When a random substitutional alloy of Ir₀.₄₉₂Pt₀.₅₀₈ (Fm3̄m) is calculated with r2SCAN, the E_form is 0.07 eV/atom.

We ran r2SCAN+rVV10 on monoclinic PbSbS₂Cl (P2₁/m) and found that its E_form is -0.67 eV/atom.

When a random substitutional alloy of Co₂Mn₀.₇₅Ti₀.₂₅Sn (Fm3̄m) is calculated with r2SCAN, the E_form is -0.19 eV/atom.

We ran r2SCAN+rVV10 on monoclinic OsBr₂Cl₆ (P2₁/c) and found that its E_form is -0.43 eV/atom.

When a random substitutional alloy of Fe₀.₇₅In₀.₂₅PO₄ (Cmcm) is calculated with r2SCAN+U, the E_form is -2.23 eV/atom.

When a random alloy of Ge0.233Y0.767Te (Imm2) is calculated with r2SCAN+rVV10 (remark: The cell didn't keep the structure that is given, since its atoms moved up to 2.2 Å from their sites and it was strained by 7%, so its values are those of a distorted form), the E_form is -1.31 eV/atom.

We ran r2SCAN on a random substitutional alloy of MoC₀.₅P₀.₅ (P6̄m2) and found that its E_form is -0.25 eV/atom.

We ran r2SCAN+rVV10 on a random substitutional alloy of GeSnSe (Ge content 10.4%) (Pnma) and found that its E_form is -0.45 eV/atom.